First-principles data

With PBEsol on HSE06 geometries, we obtain for Rh on Hf's site in monoclinic HfO2 (P21/c) (charge 0, spin 1/2, about C1 symmetry, nucleus: O with 1 Rh at 1.91 Å and 2 Hf at 2.09 to 2.16 Å, 1.91 Å from the atom with the most spin) a ¹⁷O isotropic hyperfine coupling constant of -5.46 MHz, a ¹⁷O anisotropic HFCC A_aniso (A∥ = A_iso + 2A_aniso) of -19.7 MHz, a ¹⁷O quadrupole coupling constant of -5.26 MHz and a net spin within the atom's Voronoi cell of 0.124 electrons.
Calculations on Mg on Zr's site next to Ta on Zr's site in monoclinic ZrO2 (P21/c) (charge -2, spin 1/2, about C1 symmetry, nucleus: O with 3 Zr at 2.13 to 2.27 Å and 1 Ta at 2.19 Å, 2.19 Å from the atom with the most spin) with r2SCAN on HSE06 geometries (remark: in a test radical the isotropic part was over 25% off the all-electron value) yield a ¹⁷O isotropic hyperfine coupling constant of -2.77 MHz and a ¹⁷O anisotropic HFCC A_aniso (A∥ = A_iso + 2A_aniso) of -3.56 MHz.
With DD-PBE0 on HSE06 geometries, we obtain for Ca on Al's site next to Zr on Al's site in alpha-Al2O3 (R-3c) (charge -1, spin 1/2, about C3 symmetry, nucleus: O with 3 Al at 1.82 to 1.97 Å and 1 Zr at 2.08 Å, 2.08 Å from the atom with the most spin, mean of 3 alike) a ¹⁷O isotropic hyperfine coupling constant of 0.56 MHz, a ¹⁷O anisotropic HFCC A_aniso (A∥ = A_iso + 2A_aniso) of -2.91 MHz and a net spin within the atom's Voronoi cell of 0.037 electrons.
Calculations on Y on Zr's site in HfZrO4 (Pc) (polar orthorhombic phase, Hf and Zr in alternate (001) planes, charge 0, spin 1/2, about C1 symmetry, nucleus: O with 2 Hf at 2.05 to 2.28 Å and 1 Zr at 2.18 Å, 2.39 Å from the atom with the most spin) with DD-PBE0 on HSE06 geometries (remark: a lower, rearranged state exists) yield a ¹⁷O isotropic hyperfine coupling constant of -33.2 MHz, a ¹⁷O anisotropic HFCC A_aniso (A∥ = A_iso + 2A_aniso) of -45.1 MHz, a ¹⁷O quadrupole coupling constant of -4.49 MHz and a net spin within the atom's Voronoi cell of 0.277 electrons.